crystal & case & theory & shortest bond length between an H atom of the adsorbate and an Hf atom of the surface [Å] & shortest bond length between an Si atom of the adsorbate and an O atom of the surface [Å] & largest change in Si–H bond distance upon adsorption [Å] \\
\hline
SiH₄ on the hydroxylated (-111) facet of monoclinic-phase HfO₂ bearing both terminal (2.3 nm⁻²) and bridging (2.3 nm⁻²) OH & intact molecule, surface coverage 0.76 nm^-2 & r2SCAN+rVV10 & 2.06 & 1.71 & 0.247 \\